Calculations on monoclinic MgCoP₂O₇ (C2, monoclinic) with r2SCAN+U shifted to the HSE06 gap yield an onset of direct absorption at 1 per μm of 5.05 eV, a calculated onset above band gap of 0.03 eV, an onset of direct absorption at 10 per μm of 6.90 eV, a direct absorption at 589 nm of 0.00 per μm and an efficiency of an ideal solar cell 0.5 μm thick by direct absorption of 0.0 %.

With r²SCAN, we obtain for cubic Mg₂₄Zr₅ (I4̄3m, cubic) a states at the Fermi level per eV per atom of its element (Zr 4d) of 1.53.

Calculations on Rh2O3 (Pbcn) with r2SCAN+SOC yield a valence spin splitting of 0.00 meV, a valence spin splitting coefficient α of 0.00 eV Å, a conduction spin splitting of 0.00 meV and a conduction spin splitting coefficient α of 0.00 eV Å.

Calculations on Ca3Pt2Ga2 (Pbcm) with r²SCAN yield a shear modulus of 32.3 GPa, a Young's modulus of 83.7 GPa, a Poisson ratio of 0.29, a density of 6.90 g/cm³, a hydrostatic bulk modulus of 67.5 GPa and a universal anisotropy index of 0.26.

Calculations on tetragonal Mn₂TiAl (P4/mmm, tetragonal) with r²SCAN yield an electrons per atom (filled shells, Mn 3d) of 5.7, a band centre from the Fermi level (filled shells, Mn 3d) of -2.67 eV, an electrons per atom (filled shells, Ti 3d) of 3.0, a band centre from the Fermi level (filled shells, Ti 3d) of -1.60 eV, an electrons per atom (filled shells, Al 3p) of 2.6 and a band centre from the Fermi level (filled shells, Al 3p) of -3.39 eV.

Calculations on orthorhombic Au₂PbP₂ (Cmcm, orthorhombic) with r²SCAN yield an absorption of a small sphere in water (400 to 700 nm) of 19 μm²/μm³ and an absorption of a small sphere in water (700 to 1350 nm) of 7.6 μm²/μm³.

With r²SCAN, we obtain for cubic Lu₃TlN (Pm3̄m, cubic) a reflectance (450 nm) of 47 %, a reflectance (550 nm) of 51 %, a reflectance (633 nm) of 55 % and a reflectance (650 nm) of 55 %.

Calculations on chopinite Mg₃(PO₄)₂ with r²SCAN yield an electrons per atom (filled shells, P 3p) of 1.0, a band centre from the valence band top (filled shells, P 3p) of -5.08 eV, an electrons per atom (filled shells, O 2p) of 5.2 and a band centre from the valence band top (filled shells, O 2p) of -2.70 eV.

Calculations on monoclinic In₆Ga₂Sn (C2/m, monoclinic) with r²SCAN yield a unscreened plasma energy of free electrons of 7.66 eV, a least unscreened plasma energy over polarisations of 6.20 eV, a lowest plasmon of 11.67 eV, a plasmonic quality −ε1/ε2 at 633 nm of 2.3, a sunlight absorbed by an opaque piece of 11 % and a daylight through a 10 nm film of 13 %.

Calculations on Ca2InSn (Fm-3m) with r²SCAN yield a permittivity at 633 nm (ε1) of -9.1 and a permittivity at 633 nm (ε2) of 10.

Calculations on CsLiTl2Br8 (R32) with r2SCAN+rVV10 shifted to the HSE06 gap yield a refractive index at 589 nm (across c) of 2.17 and a refractive index at 589 nm (along c) of 2.05.

Calculations on monoclinic Sr₃Pt₂Ge₄ (C2/m, monoclinic) with r²SCAN yield a resistivity times mean free path along worst axis of 54.4 ×10⁻¹⁶ Ω m².